First-principles data

HfTi3O8 in P-4m2, on the lattice of HfZr3O8 | DFT-PBEsol | mean distance to the nearest neighbour 1.978 Å | mean distance from the Ti site to its 4 nearest neighbours 1.966 Å
Ir2Pd3 in Immm, [001], [100] shear strain component = +1.2% | DFT-PBEsol | mean distance to the nearest neighbour 2.678 Å | shortest distance from Ir to its first shell of neighbours 2.636 Å | longest distance from Ir to its first shell of neighbours 2.755 Å
ZrMoN2 in P-3m1, using the NbMoN2 cell parameters | DFT-PBEsol | mean distance to the nearest neighbour 2.162 Å | mean distance from the Zr site to its 6 nearest neighbours 2.241 Å
alpha-NaFeO2-type NaInO2 in R-3m, on the lattice of CuInO2 | DFT-PBE | mean distance to the nearest neighbour 2.007 Å | mean distance from the Na site to its 2 nearest neighbours 1.954 Å
VSe2 in P-3m1, on the lattice of HfSe2 | PBE+D3(BJ) | mean distance to the nearest neighbour 2.572 Å | mean distance from the V site to its 6 nearest neighbours 2.572 Å
ZrS2 (zirconium(IV) sulfide), 2D sheet, using the SnS2 cell parameters | DFT-PBEsol | mean distance to the nearest neighbour 2.552 Å | height between the outermost atoms 2.888 Å | mean distance from the Zr site to its 6 nearest neighbours 2.552 Å
Nb3I8, sheet | DFT (LDA) | mean distance to the nearest neighbour 2.780 Å | height between the outermost atoms 3.994 Å | lattice constant a 7.455 Å | mean distance from the I site to its first shell of neighbours 2.807 Å
WMoSe4 in P-6m2, using the WMoS4 cell parameters | rev-vdW-DF2 | mean distance to the nearest neighbour 2.501 Å | mean distance from the Se site to its 3 nearest neighbours 2.501 Å
SbB7N8 in P-6m2, using the AlB7N8 cell parameters | r²SCAN+D3(BJ) | mean distance to the nearest neighbour 1.502 Å | mean distance from the Sb site to its 3 nearest neighbours 1.502 Å
Nb3P in I-42m, using the Mo3P cell parameters | DFT-PBEsol | mean distance to the nearest neighbour 2.465 Å | mean distance from the Nb site to its first shell of neighbours 2.835 Å
Cd7ZnSe8 in P3m1, [11-20], [0001] shear strain component = +1.2% | DFT-r2SCAN | mean distance to the nearest neighbour 2.617 Å | shortest distance from Zn to its first shell of neighbours 2.457 Å | longest distance from Zn to its first shell of neighbours 2.574 Å
Mg4SeTe3 in P-4m2, +1.5% biaxial strain in the (100) plane, other dimensions held | DFT-PBEsol | mean distance to the nearest neighbour 2.740 Å | shortest distance from Se to its first shell of neighbours 2.636 Å | longest distance from Se to its first shell of neighbours 2.646 Å
Dy2IrNi in Fm-3m, ε = +1.5% along [001], all other strain components zero | DFT-PBEsol | mean distance to the nearest neighbour 2.904 Å | shortest distance from Ni to its first shell of neighbours 2.904 Å | longest distance from Ni to its first shell of neighbours 2.904 Å
PbSnO2 in Pma2, +2% (001) biaxial strain, out-of-plane dimension fixed | rev-vdW-DF2 | mean distance to the nearest neighbour 2.165 Å | shortest distance from Sn to its first shell of neighbours 2.113 Å | longest distance from Sn to its first shell of neighbours 2.452 Å
In3Al3N5P in P3m1, using the Ga3Al3N5P cell parameters | DFT-PBE | mean distance to the nearest neighbour 1.974 Å | mean distance from the In site to its first shell of neighbours 2.064 Å
MnFeGe in P6_3/mmc, [1-100], [0001] shear strain component = +4.5% | DFT-PBEsol | mean distance to the nearest neighbour 2.388 Å | shortest distance from Mn to its first shell of neighbours 2.485 Å | longest distance from Mn to its first shell of neighbours 2.702 Å
Ba2YCu3O8 in P4/mmm, +2% (001) biaxial strain, out-of-plane dimension fixed | DFT-r2SCAN | mean distance to the nearest neighbour 2.133 Å | shortest distance from Ba to its first shell of neighbours 2.767 Å | longest distance from Ba to its first shell of neighbours 2.803 Å
Si4C3Ge in P6_3mc, ε = -4.5% along [0001], all other strain components zero | DFT-PBEsol | mean distance to the nearest neighbour 1.931 Å | shortest distance from Si to its first shell of neighbours 1.872 Å | longest distance from Si to its first shell of neighbours 1.993 Å
Sr2AgGaO4 in P4/mmm, +1.5% shear strain between [110] and [001] | DFT-PBE | mean distance to the nearest neighbour 2.145 Å | shortest distance from Ga to its first shell of neighbours 1.924 Å | longest distance from Ga to its first shell of neighbours 1.924 Å
Mg2PBr in R3m, -3% biaxial strain in the (11-20) plane, other dimensions held | DFT-PBE | mean distance to the nearest neighbour 2.479 Å | shortest distance from Mg to its first shell of neighbours 2.375 Å | longest distance from Mg to its first shell of neighbours 2.452 Å
Cd2CuO3 in Immm, +1% (100) biaxial strain, out-of-plane dimension fixed | DFT-PBEsol | mean distance to the nearest neighbour 2.052 Å | shortest distance from Cu to its first shell of neighbours 1.899 Å | longest distance from Cu to its first shell of neighbours 1.949 Å
MnCrGa2 in Fm-3m, +0.75% shear strain between [110] and [001] | DFT (LDA) | mean distance to the nearest neighbour 2.518 Å | shortest distance from Cr to its first shell of neighbours 2.519 Å | longest distance from Cr to its first shell of neighbours 2.536 Å
Fe2CoPtNi8 in Amm2, ε = -3.6% along [001], all other strain components zero | DFT-PBEsol | mean distance to the nearest neighbour 2.365 Å | shortest distance from Pt to its first shell of neighbours 2.460 Å | longest distance from Pt to its first shell of neighbours 2.514 Å
SnSi4Ge5 in Cm, ε = +4.5% along [001], all other strain components zero | DFT-PBE | mean distance to the nearest neighbour 2.471 Å | shortest distance from Si to its first shell of neighbours 2.432 Å | longest distance from Si to its first shell of neighbours 2.524 Å